V₈Al₃ (No. 12) by r2SCAN meta-GGA → minimum V–V interatomic distance 2.48 angstrom, minimum Al–Al interatomic distance 2.57 angstrom
Sc₂FeGeC (No. 123) by r2SCAN meta-GGA → dNN(Fe–C) 1.89 angstrom, dNN(Sc–C) 2.26 angstrom, dNN(Sc–Ge) 2.95 angstrom